Relaxed structures from a DFT study of the etch step *Zr + *OH + HF(g) + NH3(g) → *Zr-F + H2O(g) + NH3(g) (HF turning OH into H2O, with NH3 as the proton's relay) on hydroxylated monoclinic ZrO2(001), with 7.5 bridging OH per nm²

They can include metastable forms, forms that only their symmetry keeps from distorting, and reference structures, such as a clean host or a free molecule. Many lattices were held, and may come from another functional. Learned potentials proposed many of the starting structures, and made any amorphous part.

A slab (1 F, 20 H, 1 N, 72 O and 32 Zr atoms), relaxed in r2SCAN+rVV10 with the first 36 atoms held:
126
Lattice="10.2553 0 0 0 10.4642 0 0 0 27.5" pbc="T T F"
H 3.344 1.965 6.001
H 8.471 1.965 6.001
H 3.344 7.197 6
H 8.47 7.197 6.002
O 3.894 1.322 6.456
O 9.021 1.323 6.457
O 3.893 6.554 6.456
O 9.021 6.554 6.457
H 0.603 0.282 6.557
H 5.73 0.278 6.562
H 0.602 5.511 6.561
H 5.73 5.51 6.561
O 4.349 3.903 6.783
O 9.478 3.904 6.783
O 4.349 9.136 6.783
O 9.477 9.136 6.783
O 1.222 0.825 7.076
O 6.349 0.824 7.077
O 1.222 6.057 7.077
O 6.349 6.056 7.077
Zr 3.026 5.014 7.702
Zr 8.153 5.014 7.702
Zr 3.026 10.246 7.702
Zr 8.154 10.246 7.702
Zr 5.121 2.435 7.93
Zr 10.249 2.435 7.93
Zr 5.122 7.667 7.93
Zr 10.249 7.667 7.93
O 1.74 3.493 8.247
O 6.868 3.492 8.246
O 1.74 8.725 8.247
O 6.868 8.724 8.246
O 3.649 1.244 9.036
O 8.777 1.244 9.037
O 3.649 6.476 9.036
O 8.777 6.476 9.037
O 4.075 3.926 9.339
O 9.194 3.924 9.345
O 4.071 9.157 9.337
O 9.199 9.157 9.334
O 0.864 1.64 9.837
O 5.987 1.643 9.845
O 0.861 6.87 9.841
O 5.991 6.872 9.849
Zr 2.503 2.797 10.235
Zr 7.622 2.805 10.249
Zr 2.5 8.028 10.236
Zr 7.63 8.036 10.24
Zr 4.761 0.222 10.674
Zr 9.888 0.228 10.674
Zr 4.778 5.45 10.685
Zr 9.887 5.456 10.675
O 1.315 4.28 10.988
O 6.453 4.282 11.019
O 1.317 9.521 10.982
O 6.441 9.517 10.991
O 3.193 1.339 11.624
O 8.312 1.343 11.636
O 3.2 6.566 11.627
O 8.315 6.569 11.64
O 3.669 3.876 11.921
O 8.796 3.886 11.948
O 3.655 9.112 11.919
O 8.786 9.115 11.908
O 0.412 6.161 12.546
O 0.403 0.937 12.555
O 5.533 0.929 12.567
O 5.536 6.148 12.59
Zr 2.085 4.979 12.865
Zr 7.253 5 12.93
Zr 2.091 10.235 12.862
Zr 7.229 10.232 12.871
Zr 4.372 2.434 13.309
Zr 9.463 2.427 13.332
Zr 4.339 7.646 13.298
Zr 9.465 7.642 13.303
O 0.894 3.524 13.68
O 6.042 3.541 13.705
O 0.874 8.803 13.668
O 5.987 8.796 13.675
O 2.8 1.29 14.214
O 7.893 1.301 14.239
O 2.741 6.52 14.211
O 7.902 6.55 14.255
O 3.219 3.972 14.494
O 3.209 9.21 14.516
O 8.331 9.221 14.481
O 8.379 4.008 14.581
O 10.214 7.003 15.249
O 10.236 1.692 15.307
O 5.007 7.031 15.316
O 5.085 1.775 15.354
Zr 1.726 2.755 15.584
Zr 6.878 2.804 15.641
Zr 1.71 7.992 15.551
Zr 6.805 8.007 15.581
Zr 3.828 0.227 15.843
Zr 3.785 5.439 15.847
Zr 8.941 0.183 15.858
Zr 8.946 5.538 16.05
O 0.512 4.322 16.371
O 5.611 4.445 16.4
O 5.639 9.666 16.449
O 0.547 9.644 16.467
H 1.183 10.346 16.742
O 2.445 1.25 16.784
O 7.613 1.28 16.802
H 6.238 5.128 16.756
O 7.339 6.484 16.752
O 2.471 6.562 16.789
H 6.277 10.271 16.882
H 1.03 4.825 17.02
O 8.134 9.029 17.049
O 2.951 3.862 17.087
O 3.01 9.078 17.145
O 8.051 3.882 17.151
H 3.722 8.434 17.262
H 3.556 3.225 17.479
H 8.642 8.319 17.463
H 8.629 3.233 17.564
F 9.809 6.366 17.823
H 1.903 8.444 18.304
H 0.581 7.281 18.426
N 1.275 7.904 18.961
H 1.863 7.288 19.515
H 0.77 8.544 19.567

A slab (1 F, 20 H, 1 N, 72 O and 32 Zr atoms), relaxed in r2SCAN+rVV10 with the first 36 atoms held:
126
Lattice="10.2553 0 0 0 10.4642 0 0 0 27.5" pbc="T T F"
H 3.344 1.965 6.001
H 8.471 1.965 6.001
H 3.344 7.197 6
H 8.47 7.197 6.002
O 3.894 1.322 6.456
O 9.021 1.323 6.457
O 3.893 6.554 6.456
O 9.021 6.554 6.457
H 0.603 0.282 6.557
H 5.73 0.278 6.562
H 0.602 5.511 6.561
H 5.73 5.51 6.561
O 4.349 3.903 6.783
O 9.478 3.904 6.783
O 4.349 9.136 6.783
O 9.477 9.136 6.783
O 1.222 0.825 7.076
O 6.349 0.824 7.077
O 1.222 6.057 7.077
O 6.349 6.056 7.077
Zr 3.026 5.014 7.702
Zr 8.153 5.014 7.702
Zr 3.026 10.246 7.702
Zr 8.154 10.246 7.702
Zr 5.121 2.435 7.93
Zr 10.249 2.435 7.93
Zr 5.122 7.667 7.93
Zr 10.249 7.667 7.93
O 1.74 3.493 8.247
O 6.868 3.492 8.246
O 1.74 8.725 8.247
O 6.868 8.724 8.246
O 3.649 1.244 9.036
O 8.777 1.244 9.037
O 3.649 6.476 9.036
O 8.777 6.476 9.037
O 4.072 3.926 9.34
O 9.197 3.917 9.336
O 9.202 9.158 9.335
O 4.061 9.157 9.355
O 0.871 1.626 9.838
O 5.986 1.638 9.847
O 0.874 6.86 9.816
O 5.993 6.871 9.838
Zr 2.503 2.797 10.241
Zr 7.623 2.8 10.241
Zr 2.492 8.031 10.247
Zr 7.627 8.038 10.236
Zr 4.75 0.229 10.69
Zr 9.894 0.225 10.679
Zr 4.763 5.464 10.677
Zr 9.896 5.453 10.66
O 1.311 4.264 10.999
O 6.44 4.284 11.003
O 1.301 9.494 11.031
O 6.429 9.51 11.002
O 3.19 1.349 11.639
O 8.325 1.345 11.627
O 3.195 6.58 11.632
O 8.323 6.569 11.619
O 3.667 3.891 11.926
O 8.789 3.892 11.928
O 8.785 9.12 11.901
O 3.65 9.129 11.974
O 0.446 6.196 12.488
O 0.411 0.944 12.576
O 5.541 0.945 12.567
O 5.531 6.178 12.567
Zr 2.105 5.008 12.874
Zr 7.215 5.007 12.882
Zr 2.074 10.203 12.928
Zr 7.225 10.228 12.868
Zr 4.346 2.429 13.31
Zr 9.482 2.444 13.31
Zr 9.492 7.639 13.271
Zr 4.336 7.662 13.349
O 0.869 3.6 13.715
O 6.003 3.565 13.708
O 0.86 8.805 13.747
O 5.993 8.82 13.708
O 2.786 1.281 14.238
O 7.904 1.313 14.219
O 2.776 6.508 14.242
O 7.906 6.549 14.21
O 3.221 3.963 14.504
O 8.34 4 14.518
O 8.358 9.219 14.474
O 3.192 9.173 14.623
O 0.01 6.854 15.134
O 10.204 1.818 15.329
O 5.136 6.981 15.305
O 5.084 1.765 15.352
Zr 1.734 2.81 15.605
Zr 6.863 2.783 15.619
Zr 6.89 8.019 15.595
Zr 8.954 0.229 15.826
Zr 3.857 5.46 15.84
Zr 1.584 7.973 15.762
Zr 3.839 0.209 15.869
Zr 8.96 5.449 15.875
O 5.668 4.426 16.446
O 5.692 9.662 16.438
O 0.604 9.855 16.374
O 0.537 4.418 16.483
H 1.248 0.125 16.559
O 2.443 1.292 16.793
O 7.602 1.291 16.792
O 7.592 6.523 16.768
O 2.674 6.638 16.827
H 6.296 5.038 16.883
H 6.315 10.285 16.868
O 8.234 9.086 17.043
O 2.981 3.897 17.085
O 8.117 3.867 17.096
H 1.121 4.939 17.06
H 8.89 8.429 17.337
O 3.064 9.199 17.291
H 3.647 8.443 17.443
H 8.691 3.2 17.484
H 3.568 3.258 17.5
F 0.298 7.543 17.537
H 2.126 9.366 18.491
H 0.708 8.509 18.624
N 1.259 9.267 19.141
H 0.735 10.135 19.152
H 1.507 8.988 20.083

A slab (1 F, 20 H, 1 N, 72 O and 32 Zr atoms), relaxed in r2SCAN+rVV10 with the first 36 atoms held:
126
Lattice="10.2553 0 0 0 10.4642 0 0 0 27.5" pbc="T T F"
H 3.344 1.965 6.001
H 8.471 1.965 6.001
H 3.344 7.197 6
H 8.47 7.197 6.002
O 3.894 1.322 6.456
O 9.021 1.323 6.457
O 3.893 6.554 6.456
O 9.021 6.554 6.457
H 0.603 0.282 6.557
H 5.73 0.278 6.562
H 0.602 5.511 6.561
H 5.73 5.51 6.561
O 4.349 3.903 6.783
O 9.478 3.904 6.783
O 4.349 9.136 6.783
O 9.477 9.136 6.783
O 1.222 0.825 7.076
O 6.349 0.824 7.077
O 1.222 6.057 7.077
O 6.349 6.056 7.077
Zr 3.026 5.014 7.702
Zr 8.153 5.014 7.702
Zr 3.026 10.246 7.702
Zr 8.154 10.246 7.702
Zr 5.121 2.435 7.93
Zr 10.249 2.435 7.93
Zr 5.122 7.667 7.93
Zr 10.249 7.667 7.93
O 1.74 3.493 8.247
O 6.868 3.492 8.246
O 1.74 8.725 8.247
O 6.868 8.724 8.246
O 3.649 1.244 9.036
O 8.777 1.244 9.037
O 3.649 6.476 9.036
O 8.777 6.476 9.037
O 4.071 3.926 9.342
O 9.195 3.912 9.335
O 9.203 9.158 9.333
O 4.057 9.156 9.364
O 0.874 1.622 9.834
O 5.986 1.636 9.847
O 0.881 6.852 9.799
O 5.995 6.87 9.833
Zr 2.504 2.795 10.241
Zr 7.621 2.799 10.243
Zr 7.622 8.043 10.232
Zr 2.487 8.03 10.251
Zr 9.9 5.451 10.649
Zr 4.746 0.232 10.696
Zr 9.896 0.227 10.678
Zr 4.764 5.467 10.678
O 1.307 4.252 11.002
O 6.439 4.282 11.007
O 1.3 9.49 11.039
O 6.423 9.51 11.004
O 8.329 1.347 11.629
O 3.19 1.353 11.643
O 3.2 6.585 11.636
O 8.323 6.567 11.612
O 3.666 3.897 11.934
O 8.79 3.895 11.936
O 8.778 9.123 11.891
O 3.645 9.138 12.002
O 0.465 6.214 12.44
O 0.417 0.948 12.574
O 5.547 0.954 12.565
O 5.538 6.186 12.558
Zr 2.099 5.006 12.876
Zr 7.213 5.004 12.888
Zr 2.066 10.2 12.947
Zr 7.226 10.23 12.869
Zr 9.476 7.621 13.237
Zr 4.347 2.432 13.312
Zr 9.484 2.443 13.316
Zr 4.338 7.657 13.358
O 0.867 3.607 13.728
O 6.007 3.566 13.713
O 0.848 8.796 13.743
O 5.989 8.827 13.708
O 2.797 1.274 14.242
O 7.91 1.31 14.224
O 2.773 6.497 14.25
O 7.907 6.549 14.205
O 3.225 3.962 14.52
O 8.344 4 14.535
O 8.369 9.212 14.469
O 3.18 9.159 14.693
O 0.045 6.75 15.014
O 5.09 1.76 15.347
O 10.226 1.793 15.32
O 5.162 6.95 15.272
Zr 1.741 2.806 15.614
Zr 6.87 2.784 15.628
Zr 6.897 8.017 15.585
Zr 1.507 7.922 15.727
Zr 8.963 0.223 15.834
Zr 3.857 0.222 15.88
Zr 3.86 5.477 15.852
Zr 8.969 5.45 15.895
O 5.708 9.656 16.407
O 0.621 9.813 16.373
O 0.526 4.387 16.504
O 5.654 4.421 16.45
H 1.257 0.078 16.586
O 2.466 1.301 16.802
O 7.625 1.301 16.794
O 7.592 6.525 16.762
O 2.774 6.78 16.831
H 6.285 5.023 16.895
H 6.314 10.233 16.913
O 8.235 9.08 17.036
O 2.956 3.944 17.105
O 8.102 3.875 17.11
H 1.08 4.825 17.169
F 0.24 7.409 17.385
H 8.881 8.426 17.357
H 8.655 3.206 17.523
H 3.495 8.346 17.495
O 3.194 9.279 17.495
H 3.522 3.329 17.581
H 2.473 9.361 18.285
H 0.762 8.545 18.814
N 1.342 9.266 19.256
H 0.802 10.124 19.288
H 1.553 8.987 20.207

A slab (1 F, 20 H, 1 N, 72 O and 32 Zr atoms), relaxed in r2SCAN+rVV10 with the first 36 atoms held:
126
Lattice="10.2553 0 0 0 10.4642 0 0 0 27.5" pbc="T T F"
H 3.344 1.965 6.001
H 8.471 1.965 6.001
H 3.344 7.197 6
H 8.47 7.197 6.002
O 3.894 1.322 6.456
O 9.021 1.323 6.457
O 3.893 6.554 6.456
O 9.021 6.554 6.457
H 0.603 0.282 6.557
H 5.73 0.278 6.562
H 0.602 5.511 6.561
H 5.73 5.51 6.561
O 4.349 3.903 6.783
O 9.478 3.904 6.783
O 4.349 9.136 6.783
O 9.477 9.136 6.783
O 1.222 0.825 7.076
O 6.349 0.824 7.077
O 1.222 6.057 7.077
O 6.349 6.056 7.077
Zr 3.026 5.014 7.702
Zr 8.153 5.014 7.702
Zr 3.026 10.246 7.702
Zr 8.154 10.246 7.702
Zr 5.121 2.435 7.93
Zr 10.249 2.435 7.93
Zr 5.122 7.667 7.93
Zr 10.249 7.667 7.93
O 1.74 3.493 8.247
O 6.868 3.492 8.246
O 1.74 8.725 8.247
O 6.868 8.724 8.246
O 3.649 1.244 9.036
O 8.777 1.244 9.037
O 3.649 6.476 9.036
O 8.777 6.476 9.037
O 4.072 3.926 9.335
O 9.199 3.926 9.338
O 4.07 9.157 9.339
O 9.199 9.158 9.338
O 0.861 1.641 9.844
O 5.988 1.643 9.846
O 0.861 6.873 9.846
O 5.988 6.875 9.847
Zr 2.501 2.8 10.238
Zr 7.628 2.8 10.24
Zr 2.5 8.031 10.241
Zr 7.63 8.031 10.239
Zr 4.762 0.222 10.676
Zr 9.89 0.224 10.677
Zr 4.763 5.455 10.676
Zr 9.889 5.455 10.678
O 1.315 4.283 10.996
O 6.447 4.289 10.992
O 1.317 9.517 10.995
O 6.447 9.517 10.992
O 3.189 1.337 11.628
O 8.318 1.337 11.63
O 3.189 6.568 11.63
O 8.317 6.569 11.631
O 3.665 3.877 11.912
O 8.792 3.878 11.922
O 3.662 9.11 11.926
O 8.795 9.108 11.921
O 0.403 0.928 12.57
O 5.529 0.92 12.566
O 0.403 6.158 12.571
O 5.526 6.154 12.576
Zr 2.102 4.999 12.872
Zr 7.226 4.995 12.878
Zr 2.095 10.227 12.877
Zr 7.227 10.226 12.873
Zr 4.353 2.426 13.306
Zr 9.473 2.427 13.318
Zr 4.35 7.658 13.32
Zr 9.48 7.658 13.317
O 6.018 3.541 13.675
O 0.883 3.56 13.694
O 0.891 8.78 13.688
O 6.01 8.788 13.686
O 2.774 1.305 14.224
O 7.893 1.298 14.224
O 2.769 6.532 14.23
O 7.9 6.532 14.229
O 3.229 3.987 14.483
O 8.344 3.985 14.505
O 3.219 9.223 14.516
O 8.345 9.215 14.501
O 5.069 1.773 15.333
O 10.196 1.778 15.328
O 5.067 7.032 15.341
O 10.212 7.002 15.347
Zr 1.727 2.793 15.597
Zr 6.842 2.792 15.619
Zr 1.723 8.02 15.632
Zr 6.847 8.024 15.616
Zr 3.811 0.224 15.858
Zr 8.932 0.226 15.853
Zr 3.814 5.446 15.854
Zr 8.93 5.454 15.865
O 0.492 4.424 16.44
O 5.686 4.487 16.361
O 0.515 9.684 16.408
O 5.648 9.68 16.425
H 1.161 10.365 16.718
O 2.359 1.23 16.768
O 7.588 1.317 16.792
H 6.294 5.079 16.848
O 2.486 6.559 16.8
O 7.594 6.559 16.795
H 1.131 5.035 16.858
H 6.27 10.282 16.882
O 2.997 3.843 16.974
O 8.086 3.893 17.086
O 2.986 9.136 17.114
O 8.099 9.13 17.085
H 8.646 3.251 17.531
H 3.563 8.457 17.48
H 8.644 8.466 17.518
H 2.825 3.775 17.945
H 2.101 0.904 18.632
F 2.389 3.57 19.501
N 1.945 1.158 19.615
H 2.193 2.543 19.621
H 0.999 0.897 19.871
H 2.577 0.617 20.193

A slab (1 F, 15 H, 71 O and 32 Zr atoms), relaxed in r2SCAN+rVV10 with the first 36 atoms held:
119
Lattice="10.2553 0 0 0 10.4642 0 0 0 27.5" pbc="T T F"
H 3.344 1.965 6.001
H 8.471 1.965 6.001
H 3.344 7.197 6
H 8.47 7.197 6.002
O 3.894 1.322 6.456
O 9.021 1.323 6.457
O 3.893 6.554 6.456
O 9.021 6.554 6.457
H 0.603 0.282 6.557
H 5.73 0.278 6.562
H 0.602 5.511 6.561
H 5.73 5.51 6.561
O 4.349 3.903 6.783
O 9.478 3.904 6.783
O 4.349 9.136 6.783
O 9.477 9.136 6.783
O 1.222 0.825 7.076
O 6.349 0.824 7.077
O 1.222 6.057 7.077
O 6.349 6.056 7.077
Zr 3.026 5.014 7.702
Zr 8.153 5.014 7.702
Zr 3.026 10.246 7.702
Zr 8.154 10.246 7.702
Zr 5.121 2.435 7.93
Zr 10.249 2.435 7.93
Zr 5.122 7.667 7.93
Zr 10.249 7.667 7.93
O 1.74 3.493 8.247
O 6.868 3.492 8.246
O 1.74 8.725 8.247
O 6.868 8.724 8.246
O 3.649 1.244 9.036
O 8.777 1.244 9.037
O 3.649 6.476 9.036
O 8.777 6.476 9.037
O 4.075 3.926 9.348
O 9.191 3.905 9.338
O 9.198 9.155 9.34
O 4.054 9.153 9.373
O 0.881 1.612 9.822
O 5.997 1.619 9.836
O 0.897 6.834 9.769
O 6.006 6.859 9.817
Zr 2.504 2.793 10.238
Zr 7.615 8.046 10.236
Zr 7.616 2.801 10.252
Zr 2.484 8.021 10.253
Zr 9.908 5.453 10.635
Zr 4.746 0.235 10.698
Zr 9.894 0.232 10.676
Zr 4.777 5.474 10.686
O 1.299 4.233 11.013
O 6.442 4.275 11.033
O 1.29 9.476 11.046
O 6.395 9.473 11.051
O 3.21 1.369 11.63
O 8.333 1.351 11.634
O 3.221 6.594 11.637
O 8.334 6.569 11.613
O 3.668 3.927 11.943
O 8.761 9.137 11.903
O 8.806 3.903 11.957
O 3.635 9.154 12.037
O 0.501 6.252 12.369
O 0.435 0.964 12.547
O 5.583 0.998 12.535
O 5.583 6.238 12.545
Zr 2.076 4.996 12.883
Zr 7.248 5.016 12.922
Zr 7.224 10.239 12.894
Zr 2.044 10.192 12.951
Zr 9.464 7.607 13.22
Zr 9.496 2.443 13.327
Zr 4.388 2.466 13.287
Zr 4.342 7.647 13.368
O 6.04 3.603 13.73
O 0.905 3.56 13.75
O 0.802 8.817 13.754
O 5.899 8.948 13.826
O 2.863 1.269 14.201
O 7.954 1.302 14.236
O 2.782 6.481 14.238
O 7.907 6.577 14.234
O 3.243 3.949 14.538
O 8.344 9.194 14.503
O 8.405 4.008 14.577
O 0.107 6.605 14.85
O 3.124 9.116 14.768
O 5.147 6.905 15.242
O 0.073 1.65 15.306
O 5.178 1.741 15.278
Zr 1.793 2.723 15.615
Zr 6.937 2.825 15.643
Zr 6.856 8.002 15.615
Zr 1.474 7.805 15.668
Zr 3.972 0.224 15.768
Zr 8.988 0.183 15.869
Zr 3.845 5.464 15.881
Zr 9.027 5.521 16.022
O 0.547 4.255 16.491
O 5.65 4.408 16.463
O 0.62 9.605 16.51
O 5.54 9.517 16.626
H 1.277 10.31 16.717
O 2.592 1.128 16.782
O 7.704 1.335 16.787
O 7.486 6.5 16.769
O 2.709 6.776 16.818
H 6.278 5.045 16.872
O 2.977 3.858 17.106
O 8.141 9.078 17.073
O 8.124 3.914 17.155
H 1.068 4.654 17.205
F 10.195 6.915 17.219
H 6.142 9.93 17.266
H 8.705 8.431 17.523
H 8.68 3.239 17.558
H 3.554 3.309 17.645
